diffusion of Cl along the coincidence interface between Ir(111) and N-terminated TiN(111), 16:13 lattice match, 13.9° rotation, strains of 0.8% and 0.8% in TiN / PBEsol (remark: the same calculation in r2SCAN missed its lab check; an idealized interface) / segregation energy from the energetically most favorable site in bulk iridium (negative if exothermic): -3.61 eV
Cl diffusion along the fcc Ir Σ3[1-10](111) STGB / PBEsol (remark: the same calculation in r2SCAN missed its lab check) / segregation energy from the energetically most favorable site in bulk iridium (negative if exothermic): -0.39 eV
nitrogen diffusion along the CSL heterointerface of Ir(111) and O-terminated low-quartz SiO2(0001), 13:4 lattice match, 13.9° rotation, strains of -0.4% and -0.4% in SiO2 / PBEsol (remark: the same calculation in r2SCAN missed its lab check; an idealized interface; some host atoms leave their sites in the lowest form) / segregation energy from the energetically most favorable site in bulk iridium (negative if exothermic): -2.12 eV
N hopping along the coincidence-site interface of Ir(111) with Si-terminated cubic 3C-SiC(111), 4:3 lattice match, 30° rotation, strains of 1.9% and 1.9% in SiC / r2SCAN (remark: this method missed its lab check; an idealized interface) / segregation energy from the energetically most favorable site in bulk iridium (negative if exothermic): -1.78 eV